Computed values

We ran SCAN on SnGeSi12 (R3m) and found that its calculated energy gap between occupied and unoccupied states is 0.060 eV.
When a (100)-oriented tetragonal LaIrGe2Si surface (I4mm) (film 8.8 angstroms in thickness) is calculated with DFT-r2SCAN, the mean nearest-neighbour distance is 2.549 angstrom, the z_max − z_min of the slab's atomic positions is 6.960 angstrom and the separation of the closest pair of atoms is 2.317 angstrom.
We ran TM on cubic Sc4Si3 (I-43d) and found that its electronic density of states near the Fermi level (within about 0.4 eV) is 0.501 states/eV per atom.
When tetragonal Sr8Pd5Au (I-4) is calculated with r²SCAN+D3(BJ)-ATM, the electronic density of states near the Fermi level (within about 0.4 eV) is 0.462 states/eV per atom.
When LiTaCoAl (F-43m) is calculated with rev-vdW-DF2, the calculated maximum gap around the Fermi energy is 0.885 eV and the calculated energy gap between occupied and unoccupied states is 0.885 eV.
We ran rMS-RPBEl on monoclinic Fe2Pt2PdNi2 (C2/m) and found that its total magnetic moment per atom is 1.23 μB per atom.
When a (100)-oriented orthorhombic Ta2Al3 surface (Fdd2) (film 4.6 angstroms in thickness) is calculated with DFT (LDA) (remark: doubtful: it includes the strain energy of another functional's geometry), the specific surface energy is 1.91 J m⁻².
When a (110)-oriented tetragonal BaSr4Ca surface (P4/mmm) (film 13.3 angstroms in thickness) is calculated with vdW-DF3-opt2 (remark: doubtful: it includes the strain energy of another functional's geometry), the specific surface energy is 0.42 J m⁻².
When the (10-10) surface of La3FeGa3Ge2 (P-62m) (12.3 Å film) is calculated with DFT-r2SCAN, the mean nearest-neighbour distance is 2.599 angstrom, the z_max − z_min of the slab's atomic positions is 10.90 angstrom and the separation of the closest pair of atoms is 2.293 angstrom.
When Mg3YCu3 (P63/m) is calculated with DFT-PBEsol (remark: without LO-TO splitting), the highest-frequency Γ mode without LO–TO splitting is 288 cm⁻¹.
We ran PET-OMat-S (machine-learned potential) on a (11-20)-oriented trigonal Mg2Cd2S3Te surface (P3m1) (film 10.5 angstroms in thickness) and found that its specific surface energy is 0.26 J m⁻².
When the (110) surface of IrCoGe2 (Fm-3m) (8.5 Å film) is calculated with DFT-PBEsol, the electronic density of states near the Fermi level (within about 0.2 eV) is 0.611 states/eV per atom and the maximum local spin moment is 0.365 μB.
When Tl replacing Al (TlAl) in cubic Ag7Al (Fm-3m) (site fraction 1/4) is calculated with DFT-PBEsol (remark: doubtful), the electronic density of states near the Fermi level (within about 0.4 eV) is 0.251 states/eV per atom.
When a (010)-oriented orthorhombic YIr2B2 surface (Fddd) (film 9.2 angstroms in thickness) is calculated with DFT-HSE06, the calculated bandgap energy is 0.00 eV.
We ran DFT (LDA) on a (100)-oriented orthorhombic Zr3SnN surface (Cmcm) (film 6.9 angstroms in thickness) (remark: doubtful: it includes the strain energy of another functional's geometry) and found that its specific surface energy is 2.17 J m⁻².
When an atomically thin sheet of monoclinic NbPtS2Se2 (Pm) (5-layer slab) is calculated with r²SCAN+D3(BJ) (remark: doubtful), the work function is 5.16 eV.
When a (001)-oriented film of ordered Ba0.5Sr0.5 (roughly 10 Å in thickness, outermost Sr sites occupied by Eu) is calculated with DFT-HSE06 (remark: doubtful: this k-mesh is coarse for a metal), the work function is 2.32 eV.
We ran DFT-r2SCAN on the (311) surface of Mn3Pt (Pm-3m) (6.5 Å film) (remark: doubtful) and found that its work function is 3.83 eV.
We ran DFT-r2SCAN on Cu replacing Au (CuAu) in tetragonal ZrPd9Au2 (P4/mmm) (site fraction 1/4) and found that its lattice parameter a is 3.963 angstrom, its lattice parameter c is 11.85 angstrom, its average nearest-neighbor distance at the 12-coordinate dopant site is 2.771 angstrom and its relative variation of the volume per atom is -1.348 %.
We ran DFT-r2SCAN on a neutral Pd vacancy (VPd) in tetragonal Sc3RuPd2 (P4/mmm) (24-atom supercell, elemental reference states) and found that its formation enthalpy is 2.27 eV.
We ran sX-LDA on a neutral K vacancy (VK) in tetragonal K2TeBr4I2 (I4/m) (supercell size: 36 atoms) (remark: doubtful) and found that its total magnetization of the cell is 1 μB.
When trigonal RuI3 (P-31m) is calculated with r²SCAN-L, the total magnetic moment per atom is 0.24 μB per atom.
We ran MACE-MPA-0 (machine-learned potential) on Cd replacing Ag (CdAg) in monoclinic YAgS2 (P2/m) (site fraction 1/8) and found that its energy of substitution is -0.03 eV.
When an atomically thin sheet of trigonal ScInSnF6 (P3) (1-layer) is calculated with vdW-DF-C09 (remark: doubtful), the VBM depth below vacuum is 7.78 eV.